| crystal | symmetry | system | theory | remark | result |
|---|---|---|---|---|---|
| wurtzite AlN | P63mc | Sb on N's site, charge +3, spin 3/2, about C3v symmetry | HSE | the ground state is unsure | net spin on all the Al atoms 0.49 electrons; net spin on all the N atoms 1.19 electrons; net spin on all the Sb atoms 1.32 electrons |
| α-Al2O3 | - | Zr incorporated on the Al sublattice next to La incorporated on the Al sublattice, q = +2, S = 1/2, approximately C1 symmetry | PBEsol on HSE06 geometries | - | net spin on all the Al atoms -0.01 electrons; net spin on all the La atoms 0.04 electrons; net spin on all the O atoms 0.96 electrons; net spin on all the Zr atoms 0.00 electrons |